Simulation summary

We ran PBEsol on Cu4O4PbSr in I-4m2 (remark: doubtful: the cell and its end members may not have kept one structure) and found that its mixing energy relative to SrCu2O2 and PbCu2O2 in the I41/amd structure is -11.08 meV atom⁻¹.